First-principles data

Formula, Space group, System, Functional, Result
strontium aluminum tantalate (Sr2AlTaO6), "P4/mmm, #123", +1% uniaxial strain along [100], PBEsol, cell length c 7.771 Å; D_calc 6.605 g/cc; mean nearest-neighbour (NN) spacing 2.078 Å; d_min(Sr–first shell) 2.578 Å; maximum distance from Sr to its first-shell neighbors 2.966 Å; mean transverse normal strain -0.221 %
CdCs6NiO2, "P-6m2, #187", -0.5% biaxial strain in the (10-10) plane, PBE, cell length c 7.257 Å; D_calc 3.751 g/cc; mean nearest-neighbour (NN) spacing 3.117 Å; d_min(Cs–first shell) 2.839 Å; maximum distance from Cs to its first-shell neighbors 2.867 Å; out-of-plane strain normal to (10-10) 0.356 %